DFT results

Sr₂Ca (I4/mmm)
functional: DFT-HSE06
remark: doubtful
⟨vF⟩: 4.167 10⁵ m/s

Mg₂PdBi (P4/mmm)
functional: DFT-PBEsol
remark: doubtful
⟨vF⟩: 8.177 10⁵ m/s

Mg₂InN (R3̄m)
functional: TM
remark: doubtful
⟨vF⟩: 5.410 10⁵ m/s

V₂WRh (P4/mmm)
functional: DFT (LDA)
remark: doubtful
⟨vF⟩: 2.601 10⁵ m/s

hcp Hf (P6₃/mmc)
functional: DFT-PBEsol
remark: doubtful
⟨vF⟩: 3.521 10⁵ m/s

L12 AgCu3 (Pm-3m)
functional: r2SCAN+rVV10
remark: doubtful
⟨vF⟩: 8.985 10⁵ m/s

IrRh (Pmmn)
functional: DFT-HSE06
remark: doubtful
⟨vF⟩: 5.903 10⁵ m/s

MgNbPt2 (P4/mmm)
functional: MS-PBEl
remark: doubtful
⟨vF⟩: 6.090 10⁵ m/s

ZrAu₂Ga (Fm3̄m)
functional: DFT-HSE06
⟨vF⟩: 9.041 10⁵ m/s

AuCu I
functional: DFT (LDA)
remark: doubtful
⟨vF⟩: 9.322 10⁵ m/s

In₃Te (P4/mmm)
functional: OFR2
⟨vF⟩: 8.984 10⁵ m/s

TiVCrMn (P4mm)
functional: vdW-DF2
⟨vF⟩: 4.031 10⁵ m/s

TiPtAuCu (I4̄m2)
functional: r2SCAN+SOC
⟨vF⟩: 1.764 10⁵ m/s

YScRuAg (P4mm)
functional: r2SCAN+rVV10
remark: doubtful
⟨vF⟩: 4.724 10⁵ m/s

γ-ZrH
functional: DFT-PBEsol
remark: doubtful
⟨vF⟩: 3.166 10⁵ m/s

MgSc2Ir (P4/mmm)
functional: rev-vdW-DF2
remark: doubtful
⟨vF⟩: 3.816 10⁵ m/s

Zr2MnRh (P4/mmm)
functional: DFT-HSE06
⟨vF⟩: 4.183 10⁵ m/s

HfN (P6₃/mmc)
functional: DFT-r2SCAN
remark: doubtful
⟨vF⟩: 5.092 10⁵ m/s

VTlF₂ (R3̄m)
functional: DFT-r2SCAN
remark: doubtful
⟨vF⟩: 9.530 10⁵ m/s

HgBi₂ (P3̄m1)
functional: DFT-r2SCAN
remark: doubtful
⟨vF⟩: 6.762 10⁵ m/s

TiVMoCo (F-43m)
functional: DFT-HSE06
remark: doubtful
⟨vF⟩: 3.137 10⁵ m/s

Fr3Bi (Fm-3m)
functional: DFT-PBEsol
⟨vF⟩: 2.004 10⁵ m/s

ScPo (P6₃/mmc)
functional: DFT-PBEsol
remark: doubtful
⟨vF⟩: 2.899 10⁵ m/s

TiIn (Pmma)
functional: DFT (LDA)
remark: doubtful
⟨vF⟩: 2.007 10⁵ m/s

TiMoAl₂ (Imm2)
functional: DFT (LDA)
⟨vF⟩: 2.584 10⁵ m/s

Pd2InAl (P4/mmm)
functional: HISS
remark: doubtful
⟨vF⟩: 11.43 10⁵ m/s

Ba₂PtGa (R3m)
functional: r2SCAN+D3(BJ)-ATM
remark: doubtful
⟨vF⟩: 2.419 10⁵ m/s

tetragonal CeC₂ (I4/mmm)
functional: MS1
⟨vF⟩: 1.876 10⁵ m/s

Zr₂RuZn (P4/mmm)
functional: DFT-r2SCAN
remark: doubtful
⟨vF⟩: 3.748 10⁵ m/s

Sr₂PdZn (R3m)
functional: DFT-HSE06
remark: doubtful
⟨vF⟩: 5.480 10⁵ m/s

Hf2MnRh (P4/mmm)
functional: DFT-HSE06
remark: doubtful
⟨vF⟩: 4.777 10⁵ m/s

BaBi₃ (Pm3̄m)
functional: HISS
remark: doubtful
⟨vF⟩: 8.047 10⁵ m/s